B-vanadia in C2/c
functional: r2SCAN+U
mass density: 4.23 g/cm^3
E_hull (compound itself excluded from the hull): 46 meV per atom
expt.: V2O5 (rhombic, Pmmn): density 3.357 g/cm³ (291 K)

ScGa3 in P63/mmc
functional: r²SCAN
mass density: 6.16 g/cm^3
E_hull (compound itself excluded from the hull): 48 meV per atom
E_coh: 3.60 eV/atom
DOS at E_F: 0.31 per eV per atom

Cs2SiTe3 in C2/m
functional: r2SCAN+rVV10
mass density: 4.30 g/cm^3
E_hull (compound itself excluded from the hull): -5 meV per atom
E_coh: 3.16 eV/atom

ScAuMgO3 in R-3m
functional: r²SCAN
mass density: 6.64 g/cm^3
E_hull (compound itself excluded from the hull): 37 meV per atom
E_coh: 5.52 eV/atom

Ti3Si in P63/mmc
functional: r²SCAN
mass density: 4.61 g/cm^3
E_hull (compound itself excluded from the hull): 59 meV per atom
E_coh: 5.16 eV/atom
DOS at E_F: 0.82 per eV per atom

Ga7MnZnAg7O8S8 in P1
functional: r²SCAN
mass density: 5.12 g/cm^3
E_hull (compound itself excluded from the hull): 92 meV per atom
E_coh: 3.92 eV/atom

BiAs3O6 in P-1
functional: r²SCAN
mass density: 5.44 g/cm^3
E_hull (compound itself excluded from the hull): 9 meV per atom
E_coh: 4.09 eV/atom

MnCdO2 in R-3m
functional: r2SCAN+U
mass density: 6.89 g/cm^3
E_hull (compound itself excluded from the hull): 17 meV per atom

Sc16Hf15WN32 in R-3m
functional: r²SCAN
mass density: 9.17 g/cm^3
E_hull (compound itself excluded from the hull): 17 meV per atom
E_coh: 7.07 eV/atom
DOS at E_F: 0.19 per eV per atom

CuBa2P in P6_3/mmc
functional: r2SCAN+rVV10
mass density: 4.66 g/cm^3
E_hull (compound itself excluded from the hull): 155 meV per atom
E_coh: 3.67 eV/atom

Nb2Co2Sn in P4/mbm
functional: r²SCAN
mass density: 9.09 g/cm^3
E_hull (compound itself excluded from the hull): 145 meV per atom
E_coh: 5.20 eV/atom
DOS at E_F: 0.46 per eV per atom

barium iron tantalate in Fm-3m
functional: r2SCAN+U
mass density: 7.54 g/cm^3
E_hull (compound itself excluded from the hull): -44 meV per atom

Pt3CuAu5 in P31m
functional: r²SCAN
mass density: 18.74 g/cm^3
E_hull (compound itself excluded from the hull): 44 meV per atom
E_coh: 4.25 eV/atom
DOS at E_F: 0.41 per eV per atom

HfMgGd3KO8 in P-42_1m
functional: r²SCAN
mass density: 7.18 g/cm^3
E_hull (compound itself excluded from the hull): 57 meV per atom
E_coh: 6.49 eV/atom

La2Be30Si3 in P-6
functional: PBEsol
mass density: 2.96 g/cm^3
E_hull (compound itself excluded from the hull): 44 meV per atom
DOS at E_F: 0.12 per eV per atom

ZrSiO in Cmcm
functional: r²SCAN
mass density: 5.22 g/cm^3
E_hull (compound itself excluded from the hull): 330 meV per atom
E_coh: 6.27 eV/atom
DOS at E_F: 0.18 per eV per atom